Simulation summary

| formula | case | functional | remark | harmonic wavenumber (intensity-weighted mean) [cm-1] |
|---|---|---|---|---|
| α-cristobalite SiO2(101) with 4.9 single silanols per nm² | band of the symmetric C-H stretch of CH3 bonded to C (mixed with the symmetric C-H stretch of CH2 bonded to C and N; 2 modes per cell) at the reacting site after the step O-H* + SiMe3(NEt2) → O-SiMe2(NEt2)* + CH4, 1.6 nm² cell | PBEsol | such values missed their lab check in r2SCAN+rVV10; the product may have lower forms | 2954 |